Computed values

Crystal  Symmetry  Case  Theory  Remark  Result
Cd2MgSTe2  Cm, monoclinic  -  r²SCAN  doubtful  hole eff. mass (directional harmonic avg.) 0.343 m_e
Sr2SCl2  P-3m1  on the lattice of Ca2SCl2  optB88-vdW  -  lowest optical phonon frequency at Γ (imaginary shown as negative) 94.18 cm-1
BaCO3 (barium carbonate)  R3m, rhombohedral  +0.5% (0001) biaxial strain  r2SCAN+rVV10  doubtful: it relaxed to a cell whose proportions differ from the given one's by over 8%  calculated lowest direct bandgap 5.603 eV
potassium thallium vanadium selenide (K2TlVSe4)  I-42m, tetragonal  -  LMBJ  -  hole eff. mass (directional harmonic avg.) 1.010 m_e